Task: estimate the r²SCAN result for BC3Mo4Ta2 (space group Amm2, orthorhombic).
Answer: theoretical density 11.41 g/cc, mean nearest-neighbour (NN) spacing 2.296 Å, unit-cell parameter a 3.032 Å, lattice constant b 8.892 Å, cell length c 8.554 Å and average distance from B to the nearest atom 2.359 Å

Task: estimate the GGA-PBEsol result for a neutral Mg vacancy in MgCdZn2O4 (space group I-4) (32-atom cell) (remark: doubtful: the moment doesn't fit the electron count, so bands are partly filled on this k-mesh).
Answer: net spin magnetization integrated over the cell 1.876 μ_B and largest on-site spin moment 0.316 μ_B